DFT results

Li2WO4 (space group R-3) was studied in revPBE, where its calculated least direct gap equals 5.17 eV.

Within HSE06, rock-salt BaSe (space group Fm-3m) is found to have a calculated band gap of 2.83 eV. In the lab, it shows a band gap of 3.42 eV (NaCl type, single crystal, 2 K, indirect, X conduction band to Gamma valence band).